{"formula": "amorphous InGaZnO4", "case": "O atom (bonded to 2 In and 1 Ga; 3.25 Å from the defect) at an O vacancy holding two H (charge +2; as one H on metal and a hydroxyl; the missing O was bonded to 2 In and 1 Zn; nearest metals In at 2.0 Å, In at 2.3 Å, Zn at 2.7 Å, Ga at 3.4 Å and Ga at 3.6 Å)", "xc": "r2SCAN", "remark": "such values missed their lab check; a learned potential made the glass; the structure isn't a minimum in HSE06", "oxygen-17 quadrupolar coupling C_Q [MHz]": 4.38, "quadrupolar asymmetry": 0.34}